Task: estimate the r2SCAN result for the (001) surface of Ti3Be2Si3 (space group Cmcm).
Answer: surface formation energy 1.90 J/m2

Task: estimate the r2SCAN result for the (100) surface plane of CuGaGeS4 (space group #82).
Answer: surface formation energy 0.72 J/m2

Q: What does r2SCAN give for the (211) surface plane of MgAl2Te4 (space group #82)?
A: The surface formation energy is 0.45 J/m2.

Q: What does r2SCAN give for the (102) surface of HfZrO4 (space group P21)?
A: The surface formation energy is 1.50 J/m2.

Task: estimate the r2SCAN+rVV10 result for the (11-1) surface plane of P4O7Se (space group #14).
Answer: surface formation energy 0.13 J/m2

Q: What does PBEsol give for the (021) surface of Zr3Cr2Ga6 (space group Pmmn)?
A: The surface formation energy is 1.96 J/m2.

Q: What does r2SCAN give for the (114) surface of ScCu2Si2 (space group I4/mmm)?
A: The surface formation energy is 1.61 J/m2.

Task: estimate the r2SCAN result for the (110) surface plane of thortveitite (Sc2Si2O7) (space group #12).
Answer: surface formation energy 1.04 J/m2

Q: What does r2SCAN give for the (100) surface plane of chalcopyrite CdGeAs2 (space group #122)?
A: The surface formation energy is 0.67 J/m2.

Task: estimate the r2SCAN result for the (100) surface plane of MgZnS2 (space group #115).
Answer: surface formation energy 0.60 J/m2

Q: What does r2SCAN give for the (100) surface of YZrFe4 (space group F-43m)?
A: The surface formation energy is 2.07 J/m2.

Task: estimate the r2SCAN result for the (110) surface of Hf2Co (space group Fd-3m) (no spin).
Answer: surface formation energy 2.04 J/m2

Task: estimate the r2SCAN result for the (111) surface plane of Ti8C3N2 (space group #12).
Answer: surface formation energy 2.38 J/m2

Task: estimate the r2SCAN result for the (010) surface plane of Rb2SiS3 (space group #12).
Answer: surface formation energy 0.19 J/m2

Q: What does r2SCAN give for the (12-3) surface plane of MnFe3Al (space group #14)?
A: The surface formation energy is 2.11 J/m2.

Q: What does r2SCAN give for the (0001) surface plane of Ta4GaC3 (space group #194)?
A: The surface formation energy is 2.39 J/m2.